- orthorhombic Sr3GaSn2 (Pnma): DFT-r2SCAN volume per atom 34 Å^3/atom